DFT results

crystal  symmetry  case  method  remark  result
pristine Ru(10-10)  -  recoil ejection of Ru from the surface, Ru recoil of 11.24 eV, one trajectory, polar 25° from the outward normal, azimuth random among open directions, the Ru being the highest atom with 8 bonds to surface Ru atoms, 0.92 nm² cell, 0 K  r2SCAN molecular dynamics  -  ruthenium height increase Δh at 12.9 fs 0.53 angstrom; ruthenium height increase Δh at 25.44 fs 1.01 angstrom; ruthenium height increase Δh at 41.23 fs 1.56 angstrom; ruthenium height increase Δh at 56.03 fs 2.01 angstrom; ruthenium height increase Δh at 75 fs 2.51 angstrom; ruthenium height increase Δh at 98.89 fs 3.02 angstrom
SrZrO3 perovskite (2 In_Zr + 1 O vacancy per 8 f.u.)  -  unstressed, most stable arrangement identified, Pm space group  DFT-PBEsol  not checked against measurements  min. optical phonon freq. at Γ (39 atoms/cell, no NAC) 62 cm⁻¹; highest Γ-point optical phonon frequency (39-atom cell, without LO-TO splitting) 764 cm⁻¹
third transition state in the aqueous cleavage of the Ti-N bond of Ti(OH)3-NHTi(OH)3 (a cluster model of the oxidised surface of a nitride of Ti) by H2PO4⁻  -  3 further explicit waters, etchant at 1 mol/L, a path on which the metal first binds the new group; at this point: Ti-N breaks  ωB97M-V/SMD//B3LYP-D4  -  Ti-N Wiberg bond order (bond to the leaving group) 0.05; central Ti atomic charge (IAO) 1.47 e; IAO charge q(N) of the leaving atom -0.91 e
anatase TiO2  I41/amd  Cr on Ti's site, net spin 2 μB at charge 0 and 3 μB at charge -1  DFT-r2SCAN  -  generalized coordinate change ΔQ, charge states 0/-1 1.64 amu^½ Å; ΔR_max between charge states 0 and -1 0.11 angstrom